compound & method & remark & result \\
\hline
trigonal MgI$_{2}$(0001) with a tetragonal MoO$_{2}$(100) overlayer, fit 2 & r2SCAN+rVV10 & this method failed a lab check: work of separation & ideal work of separation (W$_{sep}$) 0.255 J m⁻² \\
R-3m CuAlO2(01-12) on R-3m AgScO2(01-12), fit 2 & r2SCAN+rVV10 & - & ideal work of separation (W$_{sep}$) 0.940 J m⁻²; shortest interatomic distance across the interface 1.88 angstrom; interface dipole (ID) 0.670 eV \\
SnSe(100) [Pnma] with a TiSi$_{2}$(010) [Cmcm] overlayer & r2SCAN+rVV10 & this method failed a lab check: work of separation & ideal work of separation (W$_{sep}$) 1.37 J m⁻² \\
cubic BaF$_{2}$(111) with a cubic KMgF$_{3}$(110) overlayer & r2SCAN+rVV10 & - & ideal work of separation (W$_{sep}$) 1.06 J m⁻²; shortest interatomic distance across the interface 1.94 angstrom; interface dipole (ID) 1.28 eV \\
cubic PbSe(100) with a zinc-blende ZnTe(100) overlayer, fit 2 & r2SCAN+rVV10 & - & ideal work of separation (W$_{sep}$) 0.597 J m⁻²; shortest interatomic distance across the interface 2.48 angstrom; interface dipole (ID) 0.683 eV \\
brownmillerite-type Ca$_{2}$Al$_{2}$O$_{5}$(010) with a rhombohedral Al$_{2}$O$_{3}$(01$\bar{1}$2) overlayer & r2SCAN+rVV10 & - & ideal work of separation (W$_{sep}$) 1.97 J m⁻²; shortest interatomic distance across the interface 1.77 angstrom; interface dipole (ID) 0.225 eV \\
cubic AlP(110) with a monoclinic Ag$_{2}$SiS$_{3}$(001) overlayer & r2SCAN+rVV10 & - & ideal work of separation (W$_{sep}$) 0.624 J m⁻²; shortest interatomic distance across the interface 2.36 angstrom; interface dipole (ID) -0.169 eV \\
F-43m CdS(110) on Pm-3m BaSnO3(110) & r2SCAN+rVV10 & - & ideal work of separation (W$_{sep}$) 1.32 J m⁻²; shortest interatomic distance across the interface 2.48 angstrom; interface dipole (ID) 0.386 eV \\
rhombohedral Bi$_{2}$Te$_{3}$(0001) with a trigonal MgBr$_{2}$(0001) overlayer & r2SCAN+rVV10 & - & ideal work of separation (W$_{sep}$) 0.177 J m⁻²; shortest interatomic distance across the interface 3.79 angstrom; interface dipole (ID) -0.0430 eV \\
orthorhombic RuSb$_{2}$(101) with a marcasite-type OsSb$_{2}$(101) overlayer & r2SCAN+rVV10 & - & ideal work of separation (W$_{sep}$) 2.90 J m⁻²; shortest interatomic distance across the interface 2.66 angstrom; interface dipole (ID) 0.0806 eV \\
trigonal Nd$_{2}$O$_{2}$Se(01$\bar{1}$1) with a cubic NaCl(100) overlayer & r2SCAN+rVV10 & - & ideal work of separation (W$_{sep}$) 0.654 J m⁻²; shortest interatomic distance across the interface 2.34 angstrom; interface dipole (ID) -0.544 eV \\
P-3m1 SnS2(0001) on Fm-3m HfO2(111), fit 2 & r2SCAN+rVV10 & - & ideal work of separation (W$_{sep}$) 0.297 J m⁻²; shortest interatomic distance across the interface 3.03 angstrom; interface dipole (ID) -0.0601 eV \\